Simulation summary

Measurements on SrMoO4 (I41/a) find a formation enthalpy of -371.3 kcal/mol (298 K).
Q: What does RPA give for scheelite-type SrMoO4 (structure relaxed at the r²SCAN level)?
A: The formation energy is -2.6 eV/atom.